Computed values

## m-ZrO<sub>2</sub>, Nb<sub>Zr</sub>–v<sub>O</sub> center, charge +2, spin 1/2, on the O site with 3 Zr at a mean 2.09 Å, about C1 symmetry, nucleus: Zr with 7 O at 2.05 to 2.28 Å, 3.4 Å from the atom with the most spin
HSE06 hybrid DFT results
net spin on the atom (in its Voronoi cell): 0.006 electrons
net s spin on the atom (in its PAW sphere): 0.002 electrons
net d spin on the atom (in its PAW sphere): 0.004 electrons

## 4H-SiC in #186, Sc<sub>Si</sub>–v<sub>C</sub> center, 4H polytype, charge 0, spin 1/2, on the hexagonal site of C and the quasi-cubic site of Si, about Cs symmetry, nucleus: Si with 4 C at 1.88 to 1.89 Å, 3.01 Å from the atom with the most spin, mean of 2 alike
DD-PBE0 on HSE06 geometries results
net spin on the atom (in its Voronoi cell): 0.012 electrons